{"compound": "cadmium telluride (CdTe)", "space_group": "F-43m, #216", "system": "substitutional Na on the Cd site at a perfect screw dislocation, Burgers vector 1/2⟨110⟩, line along ⟨110⟩, core structure: shuffle set, in the middle of a six-membered ring, one defect per 18.5 Å of line", "method": "DFT-r2SCAN", "d_min(Na–X) in bulk, X = any neighboring atom, charge state -1 [Å]": 2.95, "Löwdin atomic charge on Na in the bulk (q = -1) [e]": 0.60}